DFT results

amorphous In-Ga oxide (In:Ga = 1:2), In atom (neighbours O at 2.11, 2.12, 2.16, 2.22 and 2.29 Å; nearest metal In at 3.28 Å; 5.09 Å from the defect) at an O vacancy (charge +1; the missing O was bonded to 2 In and 1 Ga; nearest metals Ga at 1.9 Å, In at 2.7 Å, Ga at 3.0 Å, Ga at 3.2 Å and In at 3.2 Å); LAK on r2SCAN geometries (remark: not checked against measurements; a learned potential made the glass; it may ionize in a larger cell; the isotropic part lacks core polarization; this form is never the stable one in HSE06); isotropic part of the ¹¹⁵In hyperfine tensor 159 MHz; ¹¹⁵In hyperfine interaction along the principal axis of weakest coupling 158 MHz; intermediate-magnitude principal value of the ¹¹⁵In hyperfine tensor 159 MHz; principal value of A(¹¹⁵In) with the largest magnitude 161 MHz
amorphous phase of In-Ga-Zn-O with 5:1:3 cation stoichiometry, In atom (neighbours O at 2.14, 2.15, 2.15, 2.15, 2.18 and 2.46 Å; nearest metal In at 3.23 Å; 3.75 Å from the defect) at interstitial H (charge 0; as H on metal; nearest metals Zn at 1.7 Å, In at 2.7 Å, In at 2.9 Å, Zn at 2.9 Å and In at 3.5 Å); LAK on r2SCAN geometries (remark: a learned potential made the glass; the structure isn't a minimum in HSE06; the isotropic part lacks core polarization; this form is never the stable one in HSE06); isotropic part of the ¹¹⁵In hyperfine tensor -26.7 MHz; ¹¹⁵In hyperfine interaction along the principal axis of weakest coupling -26.2 MHz; intermediate-magnitude principal value of the ¹¹⁵In hyperfine tensor -26.7 MHz; principal value of A(¹¹⁵In) with the largest magnitude -27.2 MHz
amorphous phase of In-Ga-Zn-O with 2:1:1 cation stoichiometry, In atom (neighbours O at 2.13, 2.16, 2.28, 2.29 and 2.39 Å; nearest metal Ga at 3.21 Å; 1.94 Å from the defect) with the most spin in its sphere at an O vacancy (charge +1; the missing O was bonded to 3 In and 1 Ga; nearest metals In at 1.9 Å, In at 2.0 Å, Ga at 2.4 Å, In at 2.8 Å and Zn at 3.3 Å); LAK on r2SCAN geometries (remark: not checked against measurements; a learned potential made the glass; it may ionize in a larger cell; the isotropic part lacks core polarization; this form is never the stable one in HSE06); isotropic part of the ¹¹⁵In hyperfine tensor 4006 MHz; ¹¹⁵In hyperfine interaction along the principal axis of weakest coupling 3933 MHz; intermediate-magnitude principal value of the ¹¹⁵In hyperfine tensor 3935 MHz; principal value of A(¹¹⁵In) with the largest magnitude 4148 MHz
a-InGaZnO$_{4}$ cooled at a rate of 3 × 10¹² K/s, In atom (neighbours O at 2.15, 2.20, 2.27, 2.28, 2.32 and 2.42 Å; nearest metal Zn at 3.16 Å; 2.58 Å from the defect) at an O vacancy (charge +1; the missing O was bonded to 3 In and 1 Zn; nearest metals In at 2.1 Å, Zn at 2.2 Å, In at 2.6 Å, In at 3.1 Å and In at 3.3 Å); LAK on r2SCAN geometries (remark: not checked against measurements; a learned potential made the glass; it may ionize in a larger cell; the isotropic part lacks core polarization; this form is never the stable one in HSE06); isotropic part of the ¹¹⁵In hyperfine tensor 464 MHz; ¹¹⁵In hyperfine interaction along the principal axis of weakest coupling 457 MHz; intermediate-magnitude principal value of the ¹¹⁵In hyperfine tensor 459 MHz; principal value of A(¹¹⁵In) with the largest magnitude 478 MHz